Relaxed structures from a DFT study of a free-standing (100) film of 6 cation layers cut from polar orthorhombic (Pca21) ZrO2; polar axis c, 1×2 cell, bare, doped with 2 Nd for Zr and 1 O vacancy per 51 Å² cell

They can include metastable forms, forms that only their symmetry keeps from distorting, and reference structures, such as a clean host or a free molecule. Many lattices were held, and may come from another functional. Learned potentials proposed many of the starting structures, and made any amorphous part.

A film (2 Nd, 47 O and 22 Zr atoms), relaxed in r2SCAN+rVV10:
71
Lattice="5.0622 0 0 0 10.1693 0 0 0 29.7" pbc="T T F"
O 2.445 2.254 7.008
O 2.483 7.398 7.051
O 5.048 4.979 7.159
O 5.022 10.026 7.204
Zr 1.256 3.558 7.934
Zr 1.262 8.651 7.99
Zr 3.708 1.074 8.105
Zr 3.743 6.163 8.103
O 4.818 2.601 8.817
O 4.872 7.661 8.912
O 2.431 4.832 8.972
O 2.4 9.93 9.073
O 2.369 2.315 9.617
O 2.411 7.399 9.666
O 4.809 0.125 9.927
O 4.83 5.187 9.883
Zr 3.681 3.589 10.549
Zr 3.696 8.682 10.606
Zr 1.272 1.07 10.845
Zr 1.234 6.178 10.831
O 0.219 2.747 11.486
O 0.197 7.834 11.578
O 2.574 4.877 11.722
O 2.618 9.966 11.84
O 2.654 2.346 12.207
O 2.633 7.442 12.276
O 0.231 0.246 12.639
O 0.205 5.321 12.596
Zr 1.299 3.614 13.181
Zr 1.315 8.712 13.269
Zr 3.684 1.098 13.526
Zr 3.73 6.218 13.528
O 4.719 2.833 14.158
O 4.789 7.904 14.268
O 2.418 4.899 14.371
O 2.354 9.994 14.532
O 2.255 2.379 14.798
O 2.354 7.464 14.925
O 4.713 0.327 15.331
O 4.761 5.406 15.334
Zr 3.606 3.7 15.795
Zr 3.685 8.736 15.95
Zr 1.254 1.163 16.187
Zr 1.211 6.35 16.269
O 0.031 2.791 16.965
O 2.469 4.963 17.006
O 0.329 8.114 16.963
O 2.672 10.12 17.121
O 2.547 2.531 17.315
O 2.811 7.543 17.618
O 0.366 0.408 18.146
O 0.229 5.603 18.12
Zr 3.796 1.518 18.545
Zr 1.419 3.909 18.531
Zr 1.519 8.872 18.607
Zr 3.881 6.511 19.314
O 2.628 0.152 19.632
O 0.008 2.832 19.653
O 2.506 2.591 19.803
O 2.549 5.095 19.808
O 5.004 8.336 19.968
O 2.483 7.823 20.235
O 4.803 5.73 21.011
Zr 1.268 1.44 21.081
Zr 3.587 9.388 21.341
Nd 3.73 3.687 21.381
O 4.333 1.133 21.472
Nd 1.012 7.342 21.943
O 1.697 9.785 22.019
O 1.637 2.902 22.263
O 4.091 8.077 22.692

A film (2 Nd, 47 O and 22 Zr atoms), relaxed in r2SCAN+rVV10:
71
Lattice="5.0622 0 0 0 10.1693 0 0 0 29.5" pbc="T T F"
O 2.529 2.387 6.981
O 2.525 7.467 6.983
O 0.043 5.077 7.162
O 0.045 10.163 7.153
Zr 1.333 3.664 7.921
Zr 1.33 8.75 7.918
Zr 3.787 1.184 8.071
Zr 3.783 6.269 8.076
O 4.893 2.719 8.795
O 4.888 7.806 8.79
O 2.46 4.948 9.024
O 2.463 10.033 9.014
O 2.455 2.418 9.581
O 2.452 7.502 9.585
O 4.861 0.252 9.88
O 4.858 5.341 9.893
Zr 3.767 3.681 10.532
Zr 3.769 8.765 10.528
Zr 1.351 1.158 10.795
Zr 1.354 6.241 10.804
O 0.326 2.876 11.433
O 0.329 7.96 11.428
O 2.709 4.961 11.806
O 2.707 10.046 11.791
O 2.727 2.427 12.16
O 2.732 7.509 12.166
O 0.331 0.364 12.572
O 0.334 5.454 12.593
Zr 1.377 3.682 13.173
Zr 1.376 8.767 13.165
Zr 3.754 1.156 13.464
Zr 3.748 6.235 13.48
O 4.761 2.947 14.055
O 4.761 8.023 14.053
O 2.395 4.966 14.513
O 2.402 10.053 14.487
O 2.373 2.426 14.759
O 2.358 7.511 14.762
O 4.778 0.417 15.237
O 4.763 5.511 15.28
Zr 3.745 3.683 15.809
Zr 3.749 8.779 15.784
Zr 1.376 1.169 16.127
Zr 1.379 6.246 16.141
O 0.395 2.997 16.68
O 0.369 8.053 16.71
O 2.742 10.069 17.139
O 2.748 4.981 17.179
O 2.812 7.519 17.327
O 2.798 2.429 17.361
O 0.346 0.445 17.921
O 0.39 5.561 18.017
Zr 1.416 3.677 18.443
Zr 1.429 8.826 18.397
Zr 3.723 1.181 18.827
Zr 3.698 6.262 18.773
O 4.854 2.972 19.401
O 5.052 7.889 19.578
O 2.287 5.035 19.822
O 2.522 7.65 19.783
O 2.285 10.136 19.782
O 2.425 2.49 19.911
O 4.549 0.65 20.746
Zr 1.143 6.528 20.793
O 4.352 5.793 20.911
Zr 1.252 1.41 21.222
Nd 3.792 3.682 21.388
Nd 3.39 8.923 21.569
O 0.841 3.174 22.081
O 1.629 7.5 22.329
O 2.241 0.405 22.519

A film (2 Nd, 47 O and 22 Zr atoms), relaxed in r2SCAN+rVV10:
71
Lattice="5.0622 0 0 0 10.1693 0 0 0 29.7" pbc="T T F"
O 2.655 1.685 6.989
O 2.66 6.78 6.999
O 0.159 4.416 7.206
O 0.151 9.491 7.212
Zr 1.402 2.934 7.9
Zr 1.402 8.021 7.912
Zr 3.895 0.522 8.121
Zr 3.901 5.609 8.122
O 2.647 4.173 8.756
O 2.637 9.265 8.778
O 5.009 2.054 9.047
O 5.014 7.141 9.067
O 2.463 1.738 9.617
O 2.469 6.823 9.63
O 4.838 4.734 9.963
O 4.838 9.817 9.969
Zr 3.597 3.192 10.536
Zr 3.596 8.279 10.55
Zr 1.062 0.888 10.883
Zr 1.053 5.98 10.887
O 2.31 4.454 11.424
O 2.326 9.546 11.454
O 0 2.443 11.836
O 5.054 7.537 11.863
O 2.551 2.044 12.242
O 2.541 7.133 12.263
O 0.201 0.038 12.705
O 0.193 5.125 12.691
Zr 1.449 3.559 13.199
Zr 1.457 8.65 13.231
Zr 3.971 1.297 13.598
Zr 3.986 6.4 13.604
O 2.734 4.842 14.09
O 2.723 9.926 14.139
O 5.036 2.853 14.551
O 5.048 7.957 14.598
O 2.474 2.429 14.874
O 2.489 7.516 14.924
O 4.815 0.456 15.431
O 4.833 5.549 15.399
Zr 3.581 3.97 15.849
Zr 3.582 9.039 15.922
Zr 1.069 1.706 16.286
Zr 1.039 6.833 16.32
O 2.329 0.172 16.832
O 2.3 5.271 16.776
O 5.06 3.275 17.224
O 0.005 8.398 17.319
O 2.57 2.843 17.459
O 2.575 7.912 17.588
O 0.162 5.967 18.112
O 0.264 0.907 18.198
Zr 1.431 4.394 18.486
Zr 1.501 9.45 18.62
Zr 3.927 2.15 18.909
Zr 4 7.296 19.084
O 2.639 0.704 19.551
O 2.615 5.774 19.558
O 2.509 3.31 19.92
O 0.019 3.626 19.908
O 0.007 8.89 20
O 2.54 8.378 20.194
O 4.76 6.373 20.926
Zr 3.615 4.71 20.979
O 4.264 1.64 21.333
Zr 3.622 9.878 21.331
Nd 1.449 2.207 21.602
Nd 1.094 7.858 21.988
O 1.805 0.002 22.163
O 2.435 4.209 22.431
O 4.232 8.632 22.711

A film (2 Nd, 47 O and 22 Zr atoms), relaxed in r2SCAN+rVV10:
71
Lattice="5.0622 0 0 0 10.1693 0 0 0 29.5" pbc="T T F"
O 2.519 2.381 7.013
O 2.524 7.471 7.027
O 0.04 5.078 7.191
O 0.035 10.155 7.188
Zr 1.326 3.663 7.952
Zr 1.323 8.751 7.958
Zr 3.778 1.181 8.104
Zr 3.785 6.268 8.112
O 4.886 2.714 8.824
O 4.892 7.799 8.843
O 2.463 4.946 9.045
O 2.456 10.032 9.052
O 2.445 2.416 9.614
O 2.453 7.501 9.633
O 4.855 0.246 9.915
O 4.863 5.33 9.923
Zr 3.756 3.682 10.563
Zr 3.765 8.767 10.574
Zr 1.339 1.161 10.83
Zr 1.347 6.243 10.838
O 0.313 2.872 11.466
O 0.317 7.952 11.484
O 2.692 4.96 11.815
O 2.687 10.045 11.825
O 2.714 2.427 12.195
O 2.731 7.506 12.226
O 0.304 0.349 12.606
O 0.321 5.453 12.633
Zr 1.369 3.695 13.201
Zr 1.366 8.766 13.207
Zr 3.739 1.158 13.495
Zr 3.768 6.253 13.54
O 4.756 2.937 14.083
O 4.777 8.021 14.139
O 2.427 4.978 14.504
O 2.368 10.069 14.516
O 2.325 2.435 14.791
O 2.369 7.531 14.829
O 4.726 0.437 15.292
O 4.813 5.491 15.384
Zr 3.709 3.655 15.833
Zr 3.712 8.818 15.849
Zr 1.341 1.198 16.158
Zr 1.418 6.278 16.21
O 0.257 2.911 16.806
O 0.261 8.058 16.847
O 2.799 4.949 17.116
O 2.66 10.097 17.181
O 2.711 2.377 17.404
O 2.718 7.675 17.4
O 0.287 0.408 17.984
O 0.87 5.897 18.247
Zr 1.367 8.809 18.512
Zr 3.699 1.183 18.747
Nd 1.301 3.721 18.705
Nd 3.791 6.279 18.802
O 4.248 3.1 19.471
O 2.344 0.047 19.791
O 4.999 8.04 19.802
O 2.433 7.669 20.255
O 4.719 0.455 20.649
O 2.142 2.634 20.732
O 4.958 5.237 20.687
Zr 3.652 9.014 21.292
Zr 3.77 3.744 21.412
Zr 1.01 6.7 21.367
Zr 1.177 1.196 21.658
O 2.442 5.285 21.771
O 4.855 7.86 22.427
O 4.927 2.557 22.487
O 2.345 9.994 22.484

A film (2 Nd, 47 O and 22 Zr atoms), relaxed in r2SCAN+rVV10:
71
Lattice="5.0622 0 0 0 10.1693 0 0 0 29.6" pbc="T T F"
O 2.417 2.488 6.987
O 2.421 7.585 6.988
O 4.999 5.185 7.149
O 4.997 0.095 7.166
Zr 1.222 3.774 7.918
Zr 1.223 8.858 7.933
Zr 3.678 1.291 8.078
Zr 3.682 6.376 8.07
O 4.785 2.824 8.792
O 4.787 7.905 8.81
O 2.362 5.055 9.004
O 2.358 10.14 9.028
O 2.35 2.524 9.594
O 2.343 7.612 9.593
O 4.76 0.355 9.895
O 4.761 5.436 9.877
Zr 3.664 3.791 10.532
Zr 3.655 8.877 10.54
Zr 1.247 1.268 10.809
Zr 1.236 6.355 10.8
O 0.224 2.983 11.43
O 0.198 8.055 11.463
O 2.586 5.071 11.773
O 2.593 10.153 11.806
O 2.628 2.53 12.19
O 2.611 7.623 12.177
O 0.213 0.466 12.593
O 0.206 5.547 12.581
Zr 1.274 3.804 13.164
Zr 1.257 8.878 13.186
Zr 3.652 1.255 13.496
Zr 3.652 6.373 13.481
O 4.693 3.019 14.062
O 4.656 8.136 14.117
O 2.278 0.011 14.501
O 2.303 5.093 14.462
O 2.29 2.556 14.801
O 2.225 7.638 14.766
O 4.672 0.51 15.314
O 4.658 5.618 15.279
Zr 3.646 3.828 15.781
Zr 3.583 8.861 15.861
Zr 1.273 1.307 16.115
Zr 1.269 6.394 16.167
O 0.248 3.135 16.699
O 0.057 8.058 16.908
O 2.647 0.086 17.141
O 2.625 5.034 17.095
O 2.549 7.663 17.324
O 2.647 2.573 17.504
O 0.401 0.813 18.017
O 0.503 5.65 18.053
Zr 1.229 3.801 18.463
Zr 3.697 1.294 18.725
Nd 1.265 9.005 18.711
Nd 3.596 6.305 18.8
O 4.733 2.959 19.478
O 3.451 9.558 19.528
O 2.308 4.774 19.946
O 2.486 2.076 20.435
O 2.468 7.475 20.65
O 4.819 5.288 20.773
O 0.432 10.033 20.884
Zr 3.734 3.694 21.289
Zr 3.81 8.898 21.492
Zr 1.374 6.038 21.595
Zr 1.362 1.229 21.849
O 0.047 7.555 22.167
O 4.984 2.514 22.352
O 2.466 4.678 22.548
O 2.776 10.154 22.613

A film (2 Nd, 47 O and 22 Zr atoms), relaxed in r2SCAN+rVV10:
71
Lattice="5.0622 0 0 0 10.1693 0 0 0 29.6" pbc="T T F"
O 2.512 2.495 6.996
O 2.503 7.566 7.002
O 0.029 0.101 7.166
O 0.024 5.181 7.191
Zr 1.317 3.767 7.943
Zr 1.311 8.854 7.932
Zr 3.77 1.289 8.085
Zr 3.762 6.373 8.101
O 4.874 2.825 8.815
O 4.864 7.917 8.801
O 2.447 10.136 9.025
O 2.44 5.051 9.052
O 2.436 2.522 9.596
O 2.432 7.604 9.608
O 4.841 0.36 9.895
O 4.834 5.455 9.928
Zr 3.751 8.873 10.542
Zr 3.744 3.787 10.552
Zr 1.33 1.269 10.812
Zr 1.339 6.347 10.834
O 0.317 8.074 11.433
O 0.306 2.99 11.452
O 2.692 5.064 11.836
O 2.684 10.151 11.801
O 2.699 2.531 12.176
O 2.71 7.606 12.199
O 0.309 0.474 12.587
O 0.324 5.575 12.642
Zr 1.357 3.792 13.201
Zr 1.352 8.881 13.178
Zr 3.733 1.268 13.48
Zr 3.731 6.342 13.512
O 4.739 8.132 14.038
O 4.716 3.081 14.058
O 2.38 5.081 14.545
O 2.379 10.161 14.499
O 2.332 2.531 14.776
O 2.364 7.616 14.805
O 4.74 0.557 15.257
O 4.751 5.637 15.393
Zr 3.709 3.749 15.843
Zr 3.747 8.906 15.806
Zr 1.375 1.269 16.155
Zr 1.376 6.402 16.151
O 0.398 8.221 16.605
O 0.32 3.12 16.696
O 2.735 5.071 17.223
O 2.719 10.12 17.18
O 2.767 2.458 17.416
O 2.92 7.607 17.429
O 0.372 0.671 17.917
O 0.541 6.159 18.298
Zr 3.739 1.204 18.736
Zr 3.655 6.228 18.665
Nd 1.297 8.831 18.659
Nd 1.275 3.742 18.788
O 4.456 2.816 19.612
O 2.602 0.034 19.986
O 2.752 5.037 19.987
O 2.816 7.54 20.22
O 5.058 10.14 20.425
O 2.189 2.56 20.755
O 0.203 4.942 20.848
Zr 1.61 6.128 21.43
Zr 3.736 8.971 21.383
Zr 3.827 3.652 21.481
Zr 1.298 1.037 21.588
O 0.257 7.709 21.718
O 4.887 2.178 22.366
O 2.728 5.028 22.592
O 2.524 9.953 22.604

A film (2 Nd, 47 O and 22 Zr atoms), relaxed in r2SCAN+rVV10:
71
Lattice="5.0622 0 0 0 10.1693 0 0 0 29.5" pbc="T T F"
O 2.448 2.6 6.997
O 2.419 7.663 6.998
O 5.026 0.217 7.164
O 5.01 5.283 7.201
Zr 1.248 3.87 7.941
Zr 1.234 8.959 7.927
Zr 3.701 1.397 8.089
Zr 3.679 6.478 8.101
O 4.811 2.931 8.817
O 4.774 8.032 8.774
O 2.375 0.068 9.025
O 2.356 5.152 9.064
O 2.385 2.62 9.602
O 2.354 7.7 9.605
O 4.77 0.467 9.894
O 4.738 5.582 9.95
Zr 3.676 8.979 10.534
Zr 3.681 3.892 10.564
Zr 1.266 1.368 10.806
Zr 1.266 6.446 10.836
O 0.289 3.135 11.416
O 0.251 8.182 11.389
O 2.609 0.072 11.805
O 2.607 5.159 11.85
O 2.671 2.613 12.193
O 2.609 7.697 12.191
O 0.247 0.628 12.583
O 0.231 5.695 12.709
Zr 1.312 3.848 13.188
Zr 1.266 9.004 13.171
Zr 3.666 1.348 13.527
Zr 3.647 6.504 13.495
O 4.571 8.349 13.884
O 4.683 3.209 14.015
O 2.314 0.062 14.531
O 2.265 5.178 14.571
O 2.022 7.721 14.839
O 2.187 2.586 14.874
O 4.706 0.78 15.27
O 4.498 6.308 15.558
Nd 3.77 8.907 15.969
Nd 3.823 3.831 16.064
Zr 1.377 6.288 16.077
Zr 1.348 1.27 16.195
O 2.487 0.039 17.349
O 0.198 2.549 17.305
O 2.401 5.06 17.339
O 2.325 7.547 17.587
O 2.665 2.533 17.803
O 0.048 10.036 17.759
O 0 5.151 17.851
Zr 3.897 1.245 18.733
Zr 3.583 6.217 18.733
Zr 1.24 3.762 18.775
Zr 1.415 8.976 18.832
O 4.887 7.692 19.199
O 0.179 2.346 19.838
O 2.87 9.991 19.836
O 2.695 4.84 19.894
O 2.526 7.41 20.388
O 2.771 2.28 20.591
O 0.226 4.854 20.55
O 0.37 9.887 20.562
Zr 3.975 8.655 21.266
Zr 1.557 1.006 21.543
Zr 4.08 3.507 21.494
Zr 1.582 5.97 21.501
O 0.136 7.29 22.107
O 2.817 9.852 22.415
O 0.273 2.275 22.471
O 2.822 4.769 22.503

A film (2 Nd, 47 O and 22 Zr atoms), relaxed in r2SCAN+rVV10:
71
Lattice="5.0622 0 0 0 10.1693 0 0 0 29.5" pbc="T T F"
O 2.433 2.503 6.997
O 2.401 7.564 7.001
O 5.011 0.119 7.16
O 4.992 5.183 7.202
Zr 1.232 3.772 7.941
Zr 1.217 8.863 7.928
Zr 3.687 1.299 8.087
Zr 3.662 6.379 8.103
O 4.798 2.83 8.819
O 4.759 7.931 8.773
O 2.362 10.139 9.022
O 2.339 5.053 9.067
O 2.372 2.521 9.601
O 2.34 7.601 9.609
O 4.758 0.363 9.888
O 4.722 5.481 9.95
Zr 3.661 8.881 10.534
Zr 3.666 3.792 10.565
Zr 1.251 1.269 10.803
Zr 1.25 6.346 10.837
O 0.27 3.031 11.421
O 0.232 8.079 11.387
O 2.592 10.141 11.801
O 2.591 5.059 11.856
O 2.653 2.517 12.191
O 2.582 7.592 12.202
O 0.229 0.52 12.57
O 0.209 5.589 12.705
Zr 1.297 3.754 13.191
Zr 1.243 8.9 13.173
Zr 3.654 1.249 13.517
Zr 3.628 6.394 13.499
O 4.545 8.238 13.874
O 4.674 3.104 14.024
O 2.303 10.132 14.519
O 2.238 5.085 14.59
O 2.182 2.491 14.867
O 1.985 7.627 14.867
O 4.703 0.652 15.239
O 4.491 6.202 15.554
Nd 3.755 8.788 15.96
Nd 3.804 3.757 16.068
Zr 1.362 6.195 16.124
Zr 1.335 1.163 16.161
O 0.164 2.428 17.291
O 2.486 10.112 17.329
O 2.405 4.972 17.374
O 2.296 7.467 17.634
O 0.034 9.96 17.702
O 2.611 2.441 17.781
O 5.039 5.078 17.875
Zr 3.893 1.143 18.67
Zr 1.225 3.643 18.768
Zr 3.591 6.137 18.821
Zr 1.372 8.918 18.829
O 4.826 7.687 19.198
O 4.881 2.545 19.814
O 2.65 10.143 19.849
O 2.344 4.993 19.922
O 2.4 7.562 20.436
O 0.105 10.068 20.438
O 2.351 2.525 20.569
O 4.856 5.137 20.597
Zr 3.731 8.875 21.322
Zr 1.241 1.18 21.514
Zr 3.735 3.692 21.479
Zr 1.281 6.172 21.471
O 5.024 7.588 22.15
O 4.975 2.409 22.43
O 2.537 10.077 22.42
O 2.468 4.953 22.503

A film (2 Nd, 47 O and 22 Zr atoms), relaxed in r2SCAN+rVV10:
71
Lattice="5.0622 0 0 0 10.1693 0 0 0 29.4" pbc="T T F"
O 2.496 2.496 6.98
O 2.509 7.694 7.007
O 4.986 0.032 7.15
O 4.866 4.979 7.099
Zr 1.218 3.721 7.907
Zr 3.714 6.346 8.009
Zr 1.26 8.89 7.985
Zr 3.734 1.295 8.064
O 2.16 5.262 8.712
O 2.342 0.128 8.928
O 5.026 7.655 8.944
O 5.021 2.58 9.041
O 2.457 2.643 9.568
O 2.487 7.713 9.608
O 4.624 5.258 9.797
O 4.876 0.057 9.852
Zr 1.214 6.347 10.456
Zr 1.277 1.325 10.582
Zr 3.72 3.742 10.809
Zr 3.83 8.769 10.755
O 1.984 4.8 11.42
O 2.333 9.999 11.649
O 0.028 7.436 11.724
O 4.945 2.304 11.783
O 2.453 2.341 12.132
O 2.551 7.424 12.176
O 4.35 4.783 12.493
O 4.758 9.779 12.546
Zr 3.629 1.123 13.231
Zr 1.387 8.753 13.207
Nd 1.167 3.785 13.358
Zr 3.796 6.439 13.503
O 2.301 0.073 14.378
O 0.057 7.724 14.383
O 2.479 5.237 14.592
O 4.961 1.142 14.804
O 2.557 7.706 14.791
O 2.711 2.671 14.968
O 4.97 5.239 14.988
Zr 1.235 6.514 15.889
Nd 3.9 9.215 16
Zr 1.379 1.575 16.127
Zr 3.634 4.174 16.163
O 0.308 3.16 16.72
O 0.658 8.143 16.897
O 2.473 5.511 17.197
O 2.573 0.429 17.259
O 0.093 0.451 17.658
O 2.736 2.952 17.735
O 4.987 5.474 17.652
O 3.036 8.134 17.954
Zr 1.212 4.16 18.601
Zr 1.32 9.172 18.59
Zr 3.746 1.436 18.82
Zr 3.802 6.587 18.914
O 0.179 2.696 19.491
O 0.381 7.675 19.586
O 2.547 0.129 19.831
O 2.516 5.228 19.771
O 5.041 0.197 20.386
O 5.04 5.284 20.436
O 2.7 2.637 20.464
O 2.839 7.685 20.656
Zr 1.285 1.481 21.324
Zr 3.748 4.066 21.407
Zr 1.289 6.594 21.368
Zr 3.781 9.216 21.494
O 0.042 2.764 22.222
O 0.132 7.947 22.288
O 2.505 0.275 22.42
O 2.496 5.26 22.381
